Calculated properties

Task: estimate the r2SCAN+SOC result for monoclinic Al₄Cu₂MoNb [C2, No. 5].
Answer: near-Fermi-level density of states (DOS, window half-width ≈ 0.4 eV) 0.577 states/eV per atom

Task: estimate the r2SCAN+D3(BJ) result for trigonal Mo₂SSeTe₂ [P3m1, No. 156].
Answer: ρ_calc 6.981 g/cm^3, average nearest-neighbor distance ⟨dNN⟩ 2.558 angstrom, a-axis length 3.382 angstrom, length of lattice vector c 13.41 angstrom and ⟨dNN⟩ (Mo site, 6-fold coordination) 2.595 angstrom

Task: estimate the WC result for tetragonal ZnFe₂Ti [P4/mmm, No. 123] (constrained to the TiFe₂Cd lattice) (remark: doubtful).
Answer: total magnetic moment per atom 0.85 Bohr magnetons per atom

Task: estimate the r2SCAN+rVV10 result for orthorhombic CdZn₇Pt [Fmm2, No. 42].
Answer: near-Fermi-level density of states (DOS, window half-width ≈ 0.2 eV) 0.232 states/eV per atom

Task: estimate the optB88-vdW result for rhombohedral WTaS₂Se₂ [R3m, No. 160].
Answer: near-Fermi-level density of states (DOS, window half-width ≈ 0.2 eV) 0.447 states/eV per atom

Q: What does AM05 give for cubic GaNiAgTi [F4̄3m, No. 216]?
A: The near-Fermi-level density of states (DOS, window half-width ≈ 0.2 eV) is 0.508 states/eV per atom and the average Fermi velocity is 3.352 10⁵ m/s.

Task: estimate the hybrid DFT (HSE06) result for tetragonal Pd₆CoFe [P4/mmm, No. 123] (remark: doubtful: the run may have ended in a false, metastable or unconverged electronic or spin state).
Answer: near-Fermi-level density of states (DOS, window half-width ≈ 0.2 eV) 0.458 states/eV per atom, spin polarization ratio near the Fermi energy -55.14 % and highest spin moment of any atom 3.814 Bohr magnetons

Q: What does rSCAN give for rhombohedral Al₄Ni₂AgIr [R3̄m, No. 166]?
A: The near-Fermi-level density of states (DOS, window half-width ≈ 0.2 eV) is 0.328 states/eV per atom.

Task: estimate the DFT (r2SCAN) result for cubic thallium(I) arsenate (Tl₃AsO₄) [P4̄3n, No. 218] (remark: doubtful).
Answer: electron effective mass m* 0.50 m_e

Task: estimate the DFT (PBEsol) result for monoclinic Pd₄FeMn₃ [P2/m, No. 10] (+1% (001) biaxial strain).
Answer: total magnetic moment per atom 2.03 Bohr magnetons per atom

Task: estimate the r2SCAN+D3(BJ) result for orthorhombic CBr₂Se₄ [Pna2₁, No. 33] (0.5 GPa).
Answer: longest C bond length in the first coordination shell 1.853 angstrom and relative volume change -3.443 %

Q: What does DFT (r2SCAN) give for trigonal Co₂TiSi₆ [P3̄m1, No. 164] (-1% (112̄0) biaxial strain)?
A: The a-axis length is 3.627 angstrom, the length of lattice vector c is 10.72 angstrom, the ρ_calc is 4.501 g/cm^3, the average nearest-neighbor distance ⟨dNN⟩ is 2.294 angstrom, the d_min(Ti–first shell) is 2.597 angstrom and the longest Ti bond length in the first coordination shell is 2.839 angstrom.